Simulation summary

crystal; system; method; remark; result
wurtzite AlN co-doped with Zn (8.33% of cation sites) and Ta (4.17% of cation sites); cell and ions relaxed to zero stress, single Al₄₂Zn₄Ta₂N₄₈ SQS cell; r2SCAN+rVV10; -; "crystal volume per cation-sublattice site 21.27 Å3; c-to-a ratio 1.600; internal parameter u averaged over the cell 0.3817"
SiH adsorbed on Si-terminated PtSi(011) (axes b < a < c); -; RPBE//rev-vdW-DF2; the same calculation in rev-vdW-DF2 missed its lab check; E_form using SiH₄ gas and H₂ gas as references 0.08 eV
a-SiO₂ (4.1 OH/nm²); "reaction [C4H9O3P]H* + Mo(NtBu)2(NMe2)2 → [C4H9O3P]Mo(NtBu)2(NMe2)* + HNMe2 (Mo(NtBu)2(NMe2)2 = bis(tert-butylimido)bis(dimethylamido)molybdenum) at a full inhibitor layer of butylphosphonic acid (bound by BuPO3H2 + OH* → PC4H10O3* + H2O; 3.4 per nm²), less one molecule per cell,, 1.45 nm² slab cell, gas phase at 10 Pa"; transition-state theory on r2SCAN+rVV10; "not checked against measurements; a chelated product may be lower; a lower path may exist; from a constrained structure, not a true saddle; one patch of a glass that a learned potential made; the slab has a lower form; the top may be a constrained point on the way into the layer; with estimated vibrations"; decadic logarithm of the reverse reaction rate constant, k in s⁻¹, at 250 °C -0.1
layered Ruddlesden-Popper perovskite Sr₅Ti₄O₁₃; (001) film at 0% biaxial strain, space group Ccc2, the ideal Ruddlesden-Popper cell's axes a ≤ b; DFT (PBEsol); "not checked against measurements; functionals disagree on whether it's polar; the cell is polar, so this may be a frozen ferroelectric's response"; ionic contribution to the polarization based on formal charges 2.6 μC/cm²
amorphous mixed oxide of indium, gallium and zinc in the atomic proportions 4:1:1; "O atom (of a hydroxyl; neighbours In at 2.22 Å (which has 6 O), In at 2.28 Å (5 O), In at 2.30 Å (5 O); H at 1.007 Å; 1.01 Å from the defect) at interstitial H (charge +1; as a hydroxyl; nearest metals In at 2.7 Å, Ga at 2.7 Å, In at 2.7 Å, In at 2.8 Å and In at 2.9 Å)"; HSE06 on r2SCAN geometries; "such values missed their lab check; a learned potential made the glass"; "nuclear quadrupole coupling constant C_Q of ¹⁷O -4.07 MHz; EFG asymmetry parameter η 0.74"
isolated system of one neutral sodium atom and one neutral gold atom; collision: head-on, energy: CM frame, electronic state: lowest found; scalar-relativistic ωB97M-V; not checked against measurements; "distance of closest approach at 1000 eV 0.544 Å; distance of closest approach at 3000 eV 0.3737 Å"
the reaction IrO(CH2CHCHCH2)* → IrO* + CH2CHCHCH2* on Ir(111); -; harmonic transition-state theory on RPBE//rev-vdW-DF2; -; "log10 k_fwd (s⁻¹) at 200 °C 7.6; log10 k_fwd (s⁻¹) at 300 °C 8.5; log10 k_fwd (s⁻¹) at 400 °C 9.1; log₁₀(k_−1/s⁻¹), reverse step, per site with θ = 1 for each reacting adsorbate, T = 300 °C 2.7"
silicon-doped ZrO₂ in the polar Pca2_1 phase, Si on 6.25% of cation sites; (001)-oriented film, ε = -2% (biaxial), one Zr₃₀Si₂O₆₄ special quasirandom structure, monodomain, x1 along the long cell axis, x3 along P referenced to fluorite; r2SCAN meta-GGA; "not checked against measurements; functionals disagree widely"; piezoelectric strain coefficient d33,f of a clamped thin film, normal to the film plane -2.62 pm/V
clean anatase TiO₂(101); "F atom (in F5Mo; bonded to Mo; F-Mo 1.85 Å) of reacted MoF6 (split into F5Mo (on O and Ti) and F (on Ti)), adsorption density 0.86 nm⁻²"; HSE06 ΔSCF on r2SCAN+rVV10 geometries; "not checked against measurements; other products may be lower"; ΔBE(F 1s) vs. F bonded to Mo in MoF₆(g) -2.78 eV
gallium nitride; point defect Si_Ga, ground-state structure at each charge state q; DD-r2SCAN; not checked against measurements; "lowest principal value of the elastic dipole tensor for q = +1, EF = E_VBM (positive = expansive) -8.3 eV; intermediate principal value of the elastic dipole tensor (positive = expansive) for charge state +1, Fermi level at the VBM -5.5 eV; maximum eigenvalue of the elastic dipole tensor Pij for q = +1 and EF = E_VBM (positive = expansive) -5.5 eV"
clean W(110) surface; "reaction HfCp2Me2 → Hf(C5H5)2Me* + Me* (HfCp2Me2 = bis(cyclopentadienyl)dimethylhafnium) at a full inhibitor layer of trimethoxy(propyl)silane (bound by Si(nPr)(OMe)3 → SiC5H13O2* + CH2O* + ½ H2; 2.0 per nm²), less one molecule per cell,, surface cell area 1.48 nm²"; r2SCAN+rVV10; "not checked against measurements; from a constrained structure, not a true saddle; the reference layer relaxed to a lower form; the true top may be higher"; "TS energy relative to separated reactants -0.33 eV; activation energy Ea referenced to the adsorbed state 1.52 eV; transition-state destabilization by the inhibitor (positive if raised), inhibited minus uninhibited surface at their respective best sites 2.07 eV"
bare (100)-oriented germanium surface with asymmetric dimers in a primitive (2×2) pattern; "Al atom (in C2H6Al; bonded to 2 C, and to Ge of the surface) of reacted AlMe3 (split into C2H6Al (on Ge) and CH3 (on Ge)), adsorption density 0.78 nm⁻²"; PBEsol ΔSCF on r2SCAN+rVV10 geometries; "its lab check passed, but had no case like this; its calibration, in a metal, may not carry over; other products may be lower"; Al 2p3/2 binding energy (referenced to the vacuum level of the adsorbate-free surface, calibrated to one measured line) 77.84 eV
bare (100) face of Si with tilted dimers in p(2×2) periodicity; one impact of a neutral 15 eV Ar atom, incident along the normal, on a line that passes 1.79 Å from Si at the top and 0.84 Å from Si 1.4 Å below the top, slab at 0 K, at the moment of the greatest force on the projectile; PBEsol on r2SCAN geometries; "not checked against measurements; one trajectory, not a mean"; PE vs. resting slab + distant projectile 5.14 eV
pristine (0001) facet of α-phase Al₂O₃; "surface Al atom (bonded to 3 O and H; 0.2 Å above the adsorbate-free surface's top heavy atom) beside reacted SiHMe3 (split into C2H7Si (on Al and O) and CH3 (on Al)), adsorption density 0.73 nm⁻²"; PBEsol ΔSCF on r2SCAN+rVV10 geometries; "its lab check passed, but had no case like this; its calibration, in a metal, may not carry over; other products may be lower"; Al 2p3/2 binding energy (referenced to the vacuum level of the adsorbate-free surface, calibrated to one measured line) 78.59 eV
monoclinic hafnium oxide; point defect Au_Hf, total spin moment of 0 μB in the -3 charge state and 1 μB in the -4 charge state; r2SCAN meta-GGA; "it has rearranged away from the named sites; one charge is never the lowest (negative U)"; "generalized coordinate change ΔQ, charge states -3/-4 6.89 amu^½ Å; largest shift in atomic position between the relaxed -3 and -4 charge states 0.52 Å"
BH₂N(C(CH₃)(NCH₃))(CH₃) adsorbed on the Ru(101̄1) surface; -; detailed balance with unit sticking on rev-vdW-DF2; this method missed its lab check on binding energies; "log10 of the desorption rate constant in s⁻¹ at 200 °C -20.2; log10 of the desorption rate constant in s⁻¹ at 300 °C -13.1; log10 of the desorption rate constant in s⁻¹ at 400 °C -8.1"
gaseous CBr; name: bromomethylidyne radical; CCSD(T)//ωB97X-D3(BJ); -; adiabatic ionisation energy 8.63 eV
isolated slab with 5 metal-atom layers built from bulk ferroelectric Pca21 Hf₀.₅Zr₀.₅O₂ in the (111) orientation; 1 × (H⁺ attached to the negative side, F⁻ to the positive side) per 45 Å² cell, Hf and Zr occupying alternate planes, polar along c; one-shot HSE06 on r2SCAN+rVV10 orbitals and geometries; "not checked against measurements; sensitive to the arrangement of H; the k-mesh can miss a band edge"; "ionisation energy EI on the P+ side 8.12 eV; VBM depth below the vacuum level of the negative polar face 6.92 eV; electron affinity χ of the positively poled surface 2.60 eV; E_vac − E_CBM at the negative polar face 1.41 eV; calculated VBM–CBM gap (counting any surface states) 5.51 eV"
gas-phase reaction SnCl3I → SnCl2I + Cl; -; CCSD(T)//PBE0-D3(BJ); -; reaction enthalpy for bond cleavage at 298 K 338.8 kJ/mol
isolated system of one neutral nickel atom and one neutral iodine atom; lowest-lying state found, unrestricted orbitals; scalar-relativistic r2SCAN; -; ⟨S²⟩(R = 2.2 Å) 0.78
dissociative electron attachment to gas-phase Co(SiH₃)(CO) producing Co(CO)⁻ and SiH₃; -; ωB97M-V//ωB97X-D3(BJ); "not checked against measurements; unsure, as CCSD(T) disagrees; spin-contaminated"; 0 K thermochemical threshold energy 2.19 eV
isolated system of one neutral helium atom and one neutral mercury atom; collision: head-on, energy: CM frame, electronic state: lowest found; scalar-relativistic ωB97M-V; not checked against measurements; "distance of closest approach at 1 eV 1.975 Å; distance of closest approach at 3 eV 1.610 Å; distance of closest approach at 10 eV 1.246 Å; distance of closest approach at 30 eV 0.962 Å; distance of closest approach at 100 eV 0.690 Å; distance of closest approach at 300 eV 0.4864 Å"
gas-phase reaction InBr3 + H2S → InBr2(SH) + HBr; -; transition-state theory on PBE0-D3(BJ); "not checked against measurements; the saddle lies below the separated products; the barrier from the reactants' complex may be much higher"; "log10 of the effective first-order rate constant in s⁻¹ for 100 Pa of coreactant at 200 °C 1.9; log10 of the effective first-order rate constant in s⁻¹ for 100 Pa of coreactant at 300 °C 2.1; log10 of the effective first-order rate constant in s⁻¹ for 100 Pa of coreactant at 400 °C 2.2"
amorphous In-Ga mixed oxide with a molar In-to-Ga ratio of 1:2; "O atom (bonded to 2 In and 2 Ga; 3.57 Å from the defect) at interstitial H (charge -1; as a hydroxyl; nearest metals In at 2.6 Å, In at 2.8 Å, Ga at 2.9 Å, Ga at 3.0 Å and Ga at 3.4 Å)"; HSE06 on r2SCAN geometries; "such values missed their lab check; a learned potential made the glass; metals trap two of the electrons, and in HSE06 such forms are almost never as stable as charge +1"; nuclear quadrupole coupling constant C_Q of ¹⁷O 1.66 MHz
silicon-doped HfO₂ in the polar Pca2_1 phase, Si on 6.25% of cation sites; σ = 0, Hf₃₀Si₂O₆₄ SQS (one configuration), monodomain, direction 1 = longest axis, direction 3 = +P defined from the fluorite structure; DFT (PBEsol); not checked against measurements; "elastic stiffness constant C44 82 GPa; elastic stiffness constant C55 48 GPa; elastic stiffness constant C66 99 GPa"
gas-phase dissociative electron attachment e⁻ + Zr(MeCp) → Zr⁻ + MeCp; -; B2GP-PLYP-D3(BJ)//ωB97X-D3(BJ); "not checked against measurements; a ground state's spin is unsure; an electronic state is unsure; an atom's spin-orbit lowering may be too small"; 0 K thermochemical threshold energy 3.71 eV
substitutional La on the Zr site with a paired O vacancy at the 180° domain boundary on the (010) plane in polar Pca2₁ ZrO₂; opposite sign of tetragonal distortion in the two domains, no polar-layer offset, local Pbca structure, defect of charge +1 at fractional coordinates (0, 0, 0) and (-0.25, -0.25, 0.25) of the paraelectric parent, 3-coordinated oxygen site, wall area 54 Å² per defect, oxygen crosses the cation plane as the wall moves; HSE06 on r2SCAN+rVV10 geometries; not checked against measurements; Eb of the pristine domain wall (same wall area) 0.768 eV
amorphous organosilicate dielectric (SiCOH) averaging 0.67 methyl groups per silicon atom (simulated as Si₂₇C₁₈O₄₅H₅₄); reaction Si-CH3 + HF → Si-F + CH4 of one molecule with one Si-CH3 bond, at one 1.84 Å bond picked for a low product, with the attacked Si bonded to 3 O and 1 C, and the leaving C to 3 H and 1 Si at angles of 107°, 112° and 113° to the bond, in the product; r2SCAN+rVV10; the glass is a bond-switching model; interatomic distance from the attacked Si center to the F of the reacting molecule 1.59 Å
hydroxylated (111)-oriented MgO slab with 13.1 bridged OH groups per nm²; "surface Mg atom (bonded to 6 O; 1.1 Å below the surface's top heavy atom; one of 12 alike)"; HSE06 ΔSCF on r2SCAN+rVV10 geometries; -; ΔBE(Mg 2p3/2) vs. the substrate peak 0.15 eV
Al(CH₃)Cl₂* fragmentation step giving AlCl₂* + CH₃* on an Ni(111) slab; -; harmonic transition-state theory on RPBE//rev-vdW-DF2; "a bond is so stretched that an adsorbate may be little more than its pieces; no saddle, as the path falls straight to the products"; "log10 k_fwd (s⁻¹) at 200 °C 9.4; log10 k_fwd (s⁻¹) at 300 °C 9.8; log10 k_fwd (s⁻¹) at 400 °C 10.1"
V_O defect in amorphous In-Zn oxide, In/Zn = 2/1; model 8 (168 atoms/cell), Fermi level at EC, reservoir ½O₂; HISS; "a learned potential made the glass; not checked against measurements"; "E_form (q = +2, most stable site) 2.27 eV; E_form (q = 0, most stable site) 2.94 eV"
amorphous InGaZnO4 (cooled at 270 K/ps); "H atom (neighbours In at 1.76 Å (which has 4 O), Zn at 2.10 Å (4 O); nearest O at 2.50 and 2.60 Å) at interstitial H (charge -1; as H on metal; nearest metals In at 1.8 Å, Zn at 2.1 Å, In at 2.8 Å, Ga at 3.1 Å and Zn at 3.3 Å)"; HSE06 on r2SCAN geometries; "such values missed their lab check, which had only other elements; a learned potential made the glass; usually not the lowest form at this charge; includes a lasting rearrangement of the glass"; "²H C_Q 0.065 MHz; EFG asymmetry parameter η 0.08"